DFT results

FeLi3N2 (#115) by HSE06 => calculated band gap 2.6 eV